Simulation summary

P at the Σ7(321)[-111] symmetric tilt GB in fcc Ir, dopant on Ir site, 1.21 dopant atoms/nm²
functional: r2SCAN
minimum P-Ir internuclear distance: 2.33 angstrom
q_Bader(P solute): 0.24 e
grain boundary expansion relative to the clean boundary, measured along the boundary normal: 0.01 angstrom